DFT results

| Crystal | System | Method | Remark | Result |
|---|---|---|---|---|
| reaction Ti(CH3CH(CH3)O)4* → Ti(CH3CH(CH3)O)3* + CH3CH(CH3)O* on Si-terminated C49-TiSi2(021) (axes a < c < b) | - | rev-vdW-DF2 | this method missed its lab check | activation barrier relative to the adsorbed reactant 0.31 eV; E_TS − E(gas-phase reactant) -1.53 eV |
| surface reaction CHNH* → CH* + NH* on the N termination of ε-phase TaN(10-11) | - | RPBE//rev-vdW-DF2 | - | activation barrier relative to the adsorbed reactant 1.74 eV |
| dissociation of adsorbed Mo(OH) into adsorbed MoO and H on Mo/Si-terminated tetragonal MoSi₂(110) | - | optB88-vdW//rev-vdW-DF2 | the same calculation in rev-vdW-DF2 missed its lab check | activation barrier relative to the adsorbed reactant 1.24 eV |
| the reaction Mo((CH3)3CN)2(N(CH3)2)2* → Mo(CH3C(CH2)(CH3)N)((CH3)3CN)(N(CH3)2)2* + H* on Mo(110) precovered with 3.4 N(CH3)2 per nm² | 1.75 nm² cell | RPBE//rev-vdW-DF2 | the layer rearranges into a higher form than its reference, and a lower one may exist; the reactant is unbound in this method, so this means little | activation barrier relative to the adsorbed reactant 5.37 eV |
| the reaction Si(CH3)(OH)* → SiCH3* + OH* on W(110) | - | rev-vdW-DF2 | this method missed its lab check | activation barrier relative to the adsorbed reactant 0.17 eV |
| decomposition of adsorbed C₂H₅ to adsorbed CH₃ and adsorbed CH₂ on the Rh(211) surface | - | RPBE//rev-vdW-DF2 | - | activation barrier relative to the adsorbed reactant 1.03 eV |
| the reaction Al(CH3CH(CH2)CH3)(dmap)* → Al(CH3CH(CH2)CH3)* + dmap* on Al/Ni-terminated NiAl(110) | dmap: 1-dimethylamino-2-propoxide | r2SCAN+rVV10//rev-vdW-DF2 | the same calculation in rev-vdW-DF2 missed its lab check; the saddle has no imaginary mode on a rigid slab; a much lower path may exist; DFT didn't follow the whole path | activation barrier relative to the adsorbed reactant 1.43 eV |
| bond scission of adsorbed CH₄ that gives CH₃* and H* on iridium (111) | - | r2SCAN+rVV10//rev-vdW-DF2 | the same calculation in rev-vdW-DF2 missed its lab check | activation barrier relative to the adsorbed reactant 0.50 eV; E_TS − E(gas-phase reactant) 0.31 eV |
| the reaction cyclo[CH2CH2CHCHCH]* → CpH* + H* on N/Ti-terminated TiN(100) | - | RPBE//rev-vdW-DF2 | - | activation barrier relative to the adsorbed reactant 1.01 eV |
| CH₃NH(ads) → CH₂NH(ads) + H(ads) on Si-terminated Mo₅Si₃(110) | - | rev-vdW-DF2 | this method missed its lab check | activation barrier relative to the adsorbed reactant 1.77 eV |
| the reaction AlCpCl2* → AlCl2* + (Cp)* on Al-terminated γ-TiAl(110) | - | rev-vdW-DF2 | this method missed its lab check | activation barrier relative to the adsorbed reactant 0.39 eV; E_TS − E(gas-phase reactant) -1.64 eV |
| decomposition of adsorbed CHNH₂ to adsorbed NH₂ and adsorbed CH on the Cu(111) surface | - | RPBE//rev-vdW-DF2 | - | activation barrier relative to the adsorbed reactant 1.52 eV |
| the reaction CH3CHCHCH2* → CH2CHCHCH2* + H* on Ru(0001) | - | rev-vdW-DF2 | this method missed its lab check | activation barrier relative to the adsorbed reactant 0.25 eV |
| the reaction AlH(CH3)2* → Al(CH3)2* + H* on Al/Co-terminated CoAl(110) | - | optB88-vdW//rev-vdW-DF2 | the same calculation in rev-vdW-DF2 missed its lab check; it probably has a faster way to split | activation barrier relative to the adsorbed reactant 0.04 eV; E_TS − E(gas-phase reactant) -2.44 eV |
| elementary step Al(CH₂CHCH₂)(C₂H₅)* → Al(CH₂CHCH₂)* + C₂H₅* on RhAl(110) with mixed Al/Rh termination | - | r2SCAN+rVV10//rev-vdW-DF2 | the same calculation in rev-vdW-DF2 missed its lab check; a bond is so stretched that an adsorbate may be little more than its pieces; the path may not begin at the reactant's pose | activation barrier relative to the adsorbed reactant 1.04 eV |
| MoO(NH)Cl₃* dissociation to MoONCl₃* and H* on the Mo/N termination of β-Mo₂N(001) | - | optB88-vdW//rev-vdW-DF2 | the same calculation in rev-vdW-DF2 missed its lab check; a much lower path may exist | activation barrier relative to the adsorbed reactant 1.84 eV |